First-principles data

1. Cs2PoCl2Br4 in I4/mmm, (101) face, 6.3 Å film: r²SCAN+SOC electron affinity 4.23 eV
2. GaAl3N3As in P3m1: HSE density of states within about 0.2 eV of the Fermi level 0.049 states/eV per atom
3. Sc4CoNi3 in P4/mmm, (110) face, 8.8 Å film: HSE density of states within about 0.2 eV of the Fermi level 0.387 states/eV per atom, spin polarisation near the Fermi level 26.03 %, largest spin moment on one atom 1.608 μB
4. Pd2PtSn4 in C2/m: SG4 (remark: doubtful: it includes the strain energy of another functional's geometry) energy of mixing from Pt3Sn4 and Pd3Sn4 in the R-3m structure 0.597 meV/atom
5. hexagonal TaB2, vanadium incorporated on the tantalum sublattice, 1 in 8: DFT-LDA (remark: doubtful: it includes the strain energy of another functional's geometry) substitution energy -0.14 eV
6. K2NaI3 in Immm, (100) face, 9.5 Å film: HSE calculated band gap 4.30 eV
7. CdGe2O5 in P-1, (010) face, 9.9 Å film: SOGGA ionization potential 6.62 eV
8. Ta4CrCo7 in P2/m, far pair: DFT-LDA density of states within about 0.4 eV of the Fermi level 1.341 states/eV per atom